Calculated properties

We ran r²SCAN+D3(BJ) on Zr3NbPd2 in P4/mmm and found that its E_f is -0.41 eV/atom.